Simulation summary

Na2NiPbO4 [P2/m, #10] by BEEF-vdW → maximum spin magnetic moment on a single atom 1.545 Bohr magnetons